Simulation summary

compound; system; theory; Hirshfeld charge of the reacting Ti atom (at the transition state) [e]; highest occupied level of the slab (after the step, with any gaseous product gone, relative to vacuum) [eV]; lowest unoccupied level of the slab (after the step, with any gaseous product gone, relative to vacuum) [eV]; change in the cell's outward dipole (after the step, with any gaseous product gone, from the surface before the step) [e Å]
(101) surface of α-cristobalite SiO2 with 4.9 Q³ silanols per nm²; reaction O-H* + Ti(C5Me5)(OMe)3 → O-Ti(C5Me5)(OMe)2* + MeOH (first ligand exchange), cell area 1.63 nm²; r²SCAN+rVV10; 0.89; -5.42; -1.79; 0.87